Computed values

Compound  Space group  Theory  Largest spin moment on one atom [μB]
cubic Rh4V3CaO12  Im-3  PBE+U  1.930